Computed values

* molybdenum (space group Im-3m, cubic), substitutional Cr on the Mo site at the 1/2⟨111⟩ 71° mixed dislocation, Burgers vector 1/2⟨111⟩, line along ⟨111⟩, glide plane (110), one defect per 8.1 Å of line: DFT-PBEsol Cr nearest-neighbour distance in bulk 2.68 Å, q_Löwdin(Cr), bulk 0.32 e
* aluminium nitride (space group P6_3mc, hexagonal), Cr substituting for Al at a mixed (a+c) threading dislocation, Burgers vector 1/3⟨11-23⟩, line along [0001], glide plane (1-100), lowest core structure found, one defect per 10.0 Å of line: DFT-r2SCAN nearest-neighbour distance of Cr in the bulk, charge state 0 1.96 Å, Löwdin partial charge of Cr in the bulk for the 0 charge state 1.32 e, Hirshfeld-projected atomic moment of chromium in the bulk for defect charge 0 2.60 μB, ΔV_rel (bulk, q = 0) 2.9 Å3